Simulation summary

With PET-OMat-S (machine-learned potential), we obtain for a neutral lanthanum vacancy defect (site 3 of 3) in Ca<sub>3</sub>La<sub>5</sub>Se<sub>8</sub> (space group R-3m, #166) (vs. pure elements, 32 atoms/cell) a ΔE<sub>f</sub> of 1.5 eV.
With r2SCAN, we obtain for the (100) surface of CoNi (space group Pnma, #62) (8.5 Å slab) a theoretical band gap E<sub>g</sub> of 0.0 eV.
With r2SCAN, we obtain for In<sub>3</sub>BNP<sub>3</sub> (space group Cm, #8) a density of 5.102 g cm⁻³, an average nearest-neighbor distance of 1.996 angstrom, a lattice parameter a of 7.558 angstrom, a b-axis lattice constant of 7.668 angstrom, a c lattice constant of 6.309 angstrom and a conventional unit cell angle β of 124.6 °.
Calculations on MgZn<sub>3</sub>Sn<sub>2</sub>SO<sub>7</sub> (space group P1, #1) (dopants far apart) with HSE06 (remark: doubtful: the cells may differ in a second way, such as a distortion that only some of them made, so their differences needn't come from the stated change) yield a theoretical width of the largest electronic gap close to E<sub>F</sub> of 2.409 eV and a theoretical energy gap between occupied and unoccupied states of 2.409 eV.
With HSE06, we obtain for a neutral Al-on-Na antisite in NaAlP2S6 (space group Fdd2) (40-atom cell, from the pure elements) (remark: doubtful: it includes the strain energy of another functional's geometry) a ΔE<sub>f</sub> of 3.2 eV.
With HSE06, we obtain for the (110) surface of HfTiNbPd (space group P4mm, #99) (4.6 Å slab) a theoretical band gap E<sub>g</sub> of 0.0 eV.
With PET-OMat-S (machine-learned potential), we obtain for the (100) surface of Na3CrO4 (space group I-42m) (10.0 Å film) a surface energy per unit area of 0.7 J/m^2.
Calculations on cobalt substituting for palladium (next to 7 Ge and 1 Pd) in Pd<sub>3</sub>Ge<sub>4</sub> (space group R-3m, #166) (1 in every 12 substituted) with PBEsol yield a substitutional energy of 0.2 eV.
With optB86b-vdW, we obtain for BaCu<sub>4</sub>P<sub>2</sub> (space group C2/m, #12) (remark: doubtful: it includes the strain energy of another functional's geometry) an enthalpy of formation of -0.4 eV per atom.
With PBEsol, we obtain for the (10-10) surface of Rb<sub>2</sub>LiCrI<sub>6</sub> (space group P-3m1, #164) (13.6 Å slab) a net magnetization of 0.3 μB per atom.
Calculations on a neutral sulfur vacancy defect in Pb<sub>6</sub>S<sub>2</sub>Se<sub>3</sub>Te (space group P-3m1, #164) (vs. pure elements, 36 atoms/cell) with r2SCAN yield a ΔE<sub>f</sub> of 2.4 eV.
Calculations on YScRhPd (space group Imm2, #44) with r2SCAN+D3(BJ) yield a DOS near E<sub>F</sub> (about ±0.4 eV) of 0.536 states/eV per atom.